Simulation summary

GaSb (F-43m) at 6.25% C occupancy of the Sb site (1.1×10²¹ C atoms per cm³), periodic array of neutral dopants, at the undoped r2SCAN+rVV10 lattice, no spin-orbit coupling by TASK on r2SCAN geometries (remark: not checked against measurements) -> hole Fermi energy measured down from the top of the valence band 0.350 eV, depth of the Fermi level below the CBM 0.746 eV
P-4m2 Si₃Ge with 7.5×10²⁰ Zn atoms/cm³ occupying 6.25% of the Ge positions, ordered alloy, periodic array of neutral dopants, at the undoped r2SCAN lattice, no spin-orbit coupling by HSE06 on r2SCAN geometries (remark: not checked against measurements) -> penetration of the Fermi level into the valence band of the impurity-free host with as many holes in a uniform negative background 0.446 eV
2H-MoS2 (P63/mmc) with As on 1.56% of the S sites (5.8×10²⁰ cm⁻³), bulk layered crystal, periodic array of neutral dopants, at the undoped r2SCAN+rVV10 lattice, no spin-orbit coupling by TASK on r2SCAN+rVV10 geometries (remark: not checked against measurements) -> penetration of the Fermi level into the valence band of the impurity-free host with as many holes in a uniform negative background 0.334 eV
2H-phase WSe₂ (P63/mmc) with 1% Sb-for-Se substitution (dopant concentration 3.2×10²⁰ cm⁻³), bulk layered crystal, periodic array of neutral dopants, at the undoped r2SCAN+rVV10 lattice, no spin-orbit coupling by TASK on r2SCAN+rVV10 geometries (remark: not checked against measurements; the sampled k-points may miss some valleys) -> hole Fermi energy measured down from the top of the valence band 0.192 eV, depth of the Fermi level below the CBM 1.555 eV
2H-phase MoS₂ (P63/mmc) with 1.56% P-for-S substitution (dopant concentration 5.8×10²⁰ cm⁻³), bulk layered crystal, periodic array of neutral dopants, at the undoped r2SCAN+rVV10 lattice, no spin-orbit coupling by LAK on r2SCAN+rVV10 geometries (remark: not checked against measurements) -> hole Fermi energy Ev − EF of the undoped host at equal hole density in the rigid-band approximation 0.324 eV, N(EF) of the undoped host with rigid bands at the same hole concentration 2.9e+21 per eV per cm³
BP (F-43m) at 6.25% Ge occupancy of the P site (2.7×10²¹ Ge atoms per cm³), periodic array of neutral dopants, at the undoped r2SCAN lattice, no spin-orbit coupling by LAK on r2SCAN geometries (remark: not checked against measurements) -> penetration of the Fermi level into the valence band of the impurity-free host with as many holes in a uniform negative background 0.554 eV
BAs (F-43m) at 3.12% Zn occupancy of the B site (1.1×10²¹ Zn atoms per cm³), periodic array of neutral dopants, at the undoped r2SCAN lattice, no spin-orbit coupling by HSE06 on r2SCAN geometries (remark: not checked against measurements) -> penetration of the Fermi level into the valence band of the impurity-free host with as many holes in a uniform negative background 0.392 eV
P-4m2 Si₃Ge with 2.5×10²⁰ Ga atoms/cm³ occupying 0.694% of the Si positions, ordered alloy, periodic array of neutral dopants, site beside 2 Si and 2 Ge, at the undoped r2SCAN lattice, site symmetry mm2, no spin-orbit coupling by LAK on r2SCAN geometries (remark: not checked against measurements; another form is close in energy, and other methods may prefer it) -> hole Fermi energy Ev − EF of the undoped host at equal hole density in the rigid-band approximation 0.143 eV, N(EF) of the undoped host with rigid bands at the same hole concentration 2.9e+21 per eV per cm³